wurtzite gallium nitride, complex of a substitutional calcium impurity at the gallium site and a substitutional indium impurity at the gallium site, charge 0, spin 1/2, about C1 symmetry, nucleus: Ga with 4 N at 1.93 to 1.95 Å, 4.66 Å from the atom with the most spin | DD-PBE0 on HSE06 geometries (remark: the isotropic part lacks core polarization) | ⁶⁹Ga isotropic hyperfine coupling -10.6 MHz | Ga-69 dipolar hyperfine constant A_dip (A∥ = A_iso + 2A_dip) 3.37 MHz